DFT results

[harmonic transition-state theory on rev-vdW-DF2] bond-breaking step HCOOH* → HCO* + OH* on Ru(10-15) with a pre-adsorbed (EtCp) layer of 1.8 nm⁻², supercell area of 1.69 nm² (remark: this method missed its lab check on clean surfaces' barriers; any barrier to entering the layer is left out): log10 of the reactive sticking probability at 300 °C, assuming no blocking by the layer = 0.0